First-principles data

Q: What does r²SCAN give for As2InW13 (space group P4/mmm, no. 123)?
A: The density is 16.44 g/cm³, the energy above competing phases is 93 meV/atom, the cohesive energy is 6.96 eV/atom and the states at Fermi level is 0.47 per eV per atom.

Task: estimate the r²SCAN result for Mo3Co2Cu3 (space group P2/m).
Answer: density 9.61 g/cm³, cohesive energy 4.58 eV/atom and states at Fermi level 0.639 per eV per atom

Q: What does r2SCAN+rVV10 give for Ag2NiSe4Si (space group P1, no. 1)?
A: The density is 5.59 g/cm³, the energy above competing phases is 61 meV/atom and the cohesive energy is 3.64 eV/atom.

Q: What does r²SCAN give for CoGe2Th (space group Cmcm, no. 63)?
A: The density is 9.64 g/cm³, the energy above competing phases is 43 meV/atom, the cohesive energy is 5.20 eV/atom and the states at Fermi level is 0.28 per eV per atom.

Q: What does r2SCANh give for Hf11N16Ru (space group P2, no. 3)?
A: The density is 12.54 g/cm³.

Task: estimate the r²SCAN result for Ge15STa48 (space group P1, no. 1).
Answer: density 14.82 g/cm³, energy above competing phases 6 meV/atom, cohesive energy 7.26 eV/atom and states at Fermi level 0.48 per eV per atom

Task: estimate the r2SCAN+rVV10 result for LuTe3 (space group P21/c, no. 14).
Answer: density 6.92 g/cm³, energy above competing phases 109 meV/atom, cohesive energy 3.88 eV/atom and states at Fermi level 0.14 per eV per atom

Task: estimate the r2SCAN+rVV10 result for K8H3O (space group R-3m).
Answer: density 1.33 g/cm³, energy above competing phases 61 meV/atom, cohesive energy 1.85 eV/atom and states at Fermi level 0.19 per eV per atom

Task: estimate the r2SCAN+U result for As2NiO4 (space group P42/mbc, no. 135).
Answer: density 4.70 g/cm³ and energy above competing phases -39 meV/atom

Task: estimate the r²SCAN result for C3In2N6 (space group P63/mcm, no. 193).
Answer: density 3.78 g/cm³, energy above competing phases 68 meV/atom and cohesive energy 5.10 eV/atom

Q: What does r²SCAN give for AlCoH2Th (space group P63/mmc, no. 194)?
A: The density is 8.28 g/cm³, the energy above competing phases is 113 meV/atom, the cohesive energy is 4.22 eV/atom and the states at Fermi level is 0.45 per eV per atom.

Q: What does r2SCAN+U give for Cr2NiO4 (space group R-3m, no. 166)?
A: The density is 5.21 g/cm³ and the energy above competing phases is 22 meV/atom.
Experiment gives Cr2NiO4 (spinel, Fd-3m) a density of 5.27 g/cm³.

Task: estimate the r2SCAN+rVV10 result for O6PdSe2 (space group P21/c, no. 14).
Answer: density 4.77 g/cm³, energy above competing phases -56 meV/atom and cohesive energy 3.72 eV/atom

Task: estimate the r²SCAN result for TaPt5 (space group Cmmm) (no spin).
Answer: density 20.58 g/cm³, cohesive energy 6.63 eV/atom and states at Fermi level 0.679 per eV per atom

Q: What does r²SCAN give for PdPt4Au (space group C2/m)?
A: The density is 19.24 g/cm³, the energy above competing phases is 20 meV/atom, the cohesive energy is 5.06 eV/atom and the states at Fermi level is 1.39 per eV per atom.

Task: estimate the r2SCAN+D4 result for GaTe3 (space group P-3m1, no. 164).
Answer: density 5.80 g/cm³ and energy above competing phases 138 meV/atom